1. Sc5ZrRu6 [Immm]: BEEF-vdW theoretical band-gap energy 0.0 eV
2. NbReS2Te2 [Imm2]: HSE06 theoretical band-gap energy 0.0 eV
3. Ge5Si [P21]: HSE12 theoretical band-gap energy 1.3 eV
4. Pb2Cd2SnSe5 [R-3m]: r2SCAN theoretical band-gap energy 0.6 eV